{"formula": "c-HfO2 (111) slab in vacuum (Fm-3m, 5 cation layers)", "case": "at -1.5% biaxial strain, bare, held to its symmetry", "xc": "r2SCAN+rVV10", "remark": "the same calculation in HSE06 missed its lab check; keeps its phase only while its symmetry is held; the k-mesh can miss a band edge", "bulk-referenced ionization potential (average of the two surfaces) [eV]": 7.33}
{"formula": "free-standing Hf0.5Zr0.5O2 slab (parent phase: monoclinic P21/c, orientation: (010), cation layers: 6)", "case": "Hf/Zr/Hf/Zr plane sequence, 1 O replaced per side per 27 Å² cell, with 2 F for every O removed", "xc": "HSE06 on r2SCAN+rVV10 geometries", "remark": "not checked against measurements; the k-mesh can miss a band edge", "ionization potential (IP) at the face with the higher vacuum level [eV]": 9.14, "ionisation potential referenced to the lower of the two faces' vacuum levels [eV]": 8.85, "depth of the conduction band minimum below the higher of the two surface vacuum levels [eV]": 3.55, "electron affinity E_ea of the termination with the lower vacuum energy [eV]": 3.26, "theoretical band gap (counting any surface states) [eV]": 5.59}
{"formula": "free-standing ZrO2 slab (parent phase: monoclinic P21/c, orientation: (001), cation layers: 2)", "case": "2 O replaced by 2 F apiece on each surface per 27 Å² cell", "xc": "r2SCAN+rVV10", "remark": "not checked against measurements; the k-mesh can miss a band edge", "mean IE of the two faces [eV]": 9.86, "mean electron affinity of the two faces [eV]": 4.87, "theoretical band gap (counting any surface states) [eV]": 4.99}